First-principles data

We ran DFT (LDA) on Au substituting for Pt in BaPt2Zn4 (P42/mnm) (1 in 8) (remark: doubtful: it includes the strain energy of another functional's geometry) and found that its substitution energy E_sub is 0.54 eV.
We ran DFT (r2SCAN) on a substitutional zinc impurity at the aluminum site in ordered Sc0.25In0.5Al0.25N (P2/m) (on 1 of 4 sublattice sites) and found that its a-axis length is 5.500 Å, its cell length b is 3.190 Å, its unit cell dimension c is 5.506 Å, its avg. dopant–NN distance (6 neighbors) is 2.266 Å and its relative variation of the volume per atom is 1.092 %.
When Al2In2NPAs2 (Pmm2) is calculated with DFT (PBEsol), the DOS within ~0.4 eV of EF is 0.075 states/eV per atom and the energy of mixing ΔE_mix (reference states: In4NPAs2 and Al4NPAs2, both in space group Pmm2) is 37.19 meV per atom.
We ran DFT (PBEsol) on ordered AgAlS0.5Te1.5 (P1) and found that its a-axis length is 6.081 Å, its cell length b is 6.165 Å, its unit cell dimension c is 7.195 Å, its density is 5.205 g/cc, its average distance from each atom to its closest neighbor is 2.472 Å and its average bond length from Ag to its 4 closest atoms is 2.695 Å.